Crystal & Symmetry & System & Functional & Theoretical band gap [eV] & experiment \\
\hline
ZrCo2Be & R-3m & - & DFT (PBE) & 0.00 & - \\
KClO$_{4}$ (perchlorate of potash) & P6$_{2}$22, hexagonal & non-spin-polarized & r2SCAN meta-GGA & 6.54 & KClO4 (Pnma): band gap 6.0 eV (approximate value) \\